{"formula": "Nb₂Co₃Ge(101̄0)", "sg": "P6₃/mmc, #194", "case": "slab thickness = 8.4 Å", "xc": "DFT-PBEsol", "work function φ [eV]": 4.45}
{"formula": "Y2Pt3CuGa4", "sg": "P-4m2", "xc": "BEEF-vdW", "density of electronic states g(E) within roughly 0.4 eV on either side of the Fermi level [states/eV per atom]": 0.540}